Computed values

Al-doped Si (Fd-3m, 9.2×10²⁰ cm⁻³, 1.85 at.% substitutional Al), periodic array of neutral dopants, at the undoped r2SCAN lattice, no spin-orbit coupling by TASK on r²SCAN geometries (remark: not checked against measurements) => number of free holes per dopant 1
bare Ru(0001), tricarbonyl(trimethylenemethane)ruthenium adsorbed on a full inhibitor layer of pentanenitrile (bound by BuCN → C5H8N* + ½ H2; 2.5 per nm²), less one molecule per cell,, 1.57 nm² cell by optB88-vdW//r²SCAN+rVV10 (remark: not checked against measurements) => molecular adsorption energy (negative if bound) -2.81 eV
alpha-quartz SiO2 in P3221, interstitial N, charge 0, C1 symmetry, atom: the defect's N, with 1 O and 2 Si as neighbours by DFT (r2SCAN) => on-site force constant (stiffest axis, with all other atoms held) 50.1 eV/Å², on-site force constant (middle axis, with all other atoms held) 45.0 eV/Å², on-site force constant (softest axis, with all other atoms held) 6.68 eV/Å²
InGaZnO4 in P2/m, Li on Zn's site, Ga and Zn ordered in rows, charge 0, spin 1/2, about C1 symmetry, nucleus: O with 1 Li at 1.95 Å and 3 In at 2.13 to 2.14 Å, 2.84 Å from the atom with the most spin by PBEsol on HSE06 geometries => isotropic ¹⁷O hyperfine coupling a -3.10 MHz, axial ¹⁷O hyperfine coupling b (A∥ = a + 2b) -8.20 MHz, quadrupole coupling eQVzz/h of ¹⁷O 2.47 MHz, net spin on the atom (in its Voronoi cell) 0.052 electrons
W(110) (clean surface), reaction OctPO3H2 → C8H18O3P* + H* (by C-H scission; OctPO3H2 = octylphosphonic acid), 1.48 nm² cell by r²SCAN+rVV10 (remark: crowded by its periodic images) => Bader charge of the reacting W atom at the transition state 0.14 e, Bader charge of the reacting C atom at the transition state -0.91 e, Bader charge of the reacting H atom at the transition state -0.10 e
gaseous SiCl2(OH), name: dichloro(hydroxo)silicon by binary-encounter-Bethe (BEB) theory on Hartree-Fock orbitals with an ωB97M-V threshold (remark: not checked against measurements) => total electron-impact ionization cross section at 70 eV 10.3 Å², total electron-impact ionization cross section at 100 eV 10.0 Å², total electron-impact ionization cross section at 200 eV 7.94 Å², total electron-impact ionization cross section at 500 eV 4.63 Å², total electron-impact ionization cross section at 1000 eV 2.80 Å²
first transition state in the aqueous oxidation of the Si-Si bond of SiH2-Si on an edge of a ten-atom cage cut from silicon and capped with H, as on a (100) face (a cluster model of silicon) by HO2⁻, 3 further explicit waters, etchant at 1 mol/L, multistep oxidation; at this point: Si-O forms by ωB97M-V/SMD//B3LYP-D4 => Si-Si Wiberg bond order (bond to the leaving group) 0.91, intrinsic atomic orbital charge on the central Si 0.34 e, intrinsic atomic orbital charge on the leaving Si -0.02 e, Si-O Wiberg bond order (forming bond) 0.12
a-Al₂O₃ with a surface OH coverage of 7.2 per nm², MoCl5 adsorbed on a full inhibitor layer of butanoic acid (bound by nPrCOOH + OH* → C4H7O2* + H2O; 4.5 per nm²), 1.11 nm² cell by transition-state theory on HSE06-D3(BJ)//r²SCAN+rVV10 (remark: not checked against measurements; one patch of a glass that a learned potential made; the slab has a lower form; with estimated vibrations) => log10 of the rate constant of molecular desorption in s⁻¹ (250 °C) 12.3